Calculated properties

Task: estimate the r2SCAN-D4//ωB97X-D3(BJ) result for gaseous CClBr2I (name: dibromochloroiodomethane) (remark: not checked against measurements; the ion is at best metastable).
Answer: adiabatic ionization energy (the cation is rearranged) 9.29 eV

Q: What does ωB97M-V//ωB97X-D3(BJ) give for gaseous GeFBr3 (name: tribromofluorogermane) (remark: not checked against measurements)?
A: The adiabatic ionization energy is 10.65 eV, the vertical electron affinity is 0.99 eV, the adiabatic electron affinity is 2.22 eV and the anion vertical detachment energy is 3.49 eV.

Q: What does r2SCAN-D4//ωB97X-D3(BJ) give for gaseous SiHFI (name: fluoroiodosilyl radical)?
A: The adiabatic ionization energy is 7.86 eV.

Q: What does B2GP-PLYP-D3(BJ)//ωB97X-D3(BJ) give for gaseous TiCl3(NC4H8) (name: trichloro(pyrrolidino)titanium) (remark: not checked against measurements; the ion is at best metastable)?
A: The adiabatic ionization energy is 8.51 eV.

Q: What does PBE0-D3(BJ)//ωB97X-D3(BJ) give for gaseous NiF3 (name: nickel trifluoride) (remark: not checked against measurements; a ground state's spin is unsure)?
A: The adiabatic ionization energy is 13.45 eV.

Task: estimate the ωB97M-V//ωB97X-D3(BJ) result for gaseous GaCl(NMe2)2 (name: chlorobis(dimethylamido)gallium) (remark: not checked against measurements).
Answer: adiabatic ionization energy 7.81 eV, adiabatic electron affinity 0.62 eV and anion vertical detachment energy 1.96 eV

Q: What does ωB97M-V//ωB97X-D3(BJ) give for gaseous Si(O)HBr (name: bromohydridooxosilicon) (remark: the ion is at best metastable)?
A: The adiabatic ionization energy is 10.44 eV.

Task: estimate the ωB97M-V//ωB97X-D3(BJ) result for gaseous LaCl2(NCMe) (name: (acetonitrile)dichlorolanthanum) (remark: not checked against measurements).
Answer: adiabatic ionization energy 5.31 eV